{"formula": "BaSrCdTeO6", "sg": "No. 8", "case": "cell parameters taken from BaSrZnTeO6", "xc": "PBEsol", "remark": "without LO-TO splitting", "highest optical phonon frequency at Γ [1/cm]": 773}